- Ru_6 supported on β-Si3N4 (10-10) with 4.5 NH2 per nm² and 4.5 NH per nm², most stable structure located, not reacted with the substrate: HSE06+D3(BJ)//r2SCAN+rVV10 (remark: the same calculation in r2SCAN+rVV10 missed its lab check; rests on an intact structure that is metastable against reacting with the surface) fragmentation energy, N → 4 + 2 atoms, both fragments adsorbed 3.28 eV
- a 6-atom Pd cluster on W(110), with half a layer of O in threefold hollows (2×1), lowest form found, unreacted with the surface: RPBE (remark: the same calculation in r2SCAN+rVV10 missed its lab check; a larger cell may hold a lower, longer shape; rests on an intact structure that is metastable against reacting with the surface; the flat form isn't level) fragmentation energy, N → 4 + 2 atoms, both fragments adsorbed -0.31 eV, fragmentation energy, N → 3 + 3 atoms, both fragments adsorbed -2.15 eV
- monolayer WS2 with an adsorbed Fe_6 cluster, most stable structure located, not reacted with the substrate: HSE06+D3(BJ)//r2SCAN+rVV10 (remark: the same calculation in r2SCAN+rVV10 missed its lab check; rests on an intact structure that is metastable against reacting with the surface) fragmentation energy, N → 4 + 2 atoms, both fragments adsorbed 2.86 eV